AuMgCuO2 (space group Amm2) was studied in r²SCAN, where its mass per unit volume equals 9.03 g/cm³, its decomposition energy (negative if stable) equals 45 meV atom⁻¹, its atomisation energy per atom equals 4.39 eV atom⁻¹ and its total density of states (TDOS) at EF equals 0.10 per eV per atom.
Sr2Gd2O5 (space group Pbam) was studied in r²SCAN, where its mass per unit volume equals 6.58 g/cm³, its decomposition energy (negative if stable) equals 41 meV atom⁻¹ and its atomisation energy per atom equals 6.22 eV atom⁻¹.
Within r2SCAN+rVV10, RuAu2Te3 (space group Cm) is found to have a mass per unit volume of 10.73 g/cm³ and a total density of states (TDOS) at EF of 0.20 per eV per atom.
Within r²SCAN, AlSrSbO4 (space group P-1) is found to have a mass per unit volume of 4.78 g/cm³.
WSi (space group P-6m2) was studied in r²SCAN, where its mass per unit volume equals 11.86 g/cm³, its decomposition energy (negative if stable) equals 196 meV atom⁻¹, its atomisation energy per atom equals 6.36 eV atom⁻¹ and its total density of states (TDOS) at EF equals 0.30 per eV per atom.
Within r²SCAN, NiCo3 (space group Pm-3m) is found to have a mass per unit volume of 9.15 g/cm³, a decomposition energy (negative if stable) of 12 meV atom⁻¹, an atomisation energy per atom of 4.69 eV atom⁻¹ and a total density of states (TDOS) at EF of 0.72 per eV per atom.
Within r²SCAN, RbInGeCl6 (space group F-43m) is found to have a mass per unit volume of 3.34 g/cm³, a decomposition energy (negative if stable) of 150 meV atom⁻¹ and an atomisation energy per atom of 2.96 eV atom⁻¹.
RuCrNdSrO6 (space group P2_1) was studied in r²SCAN, where its mass per unit volume equals 6.77 g/cm³.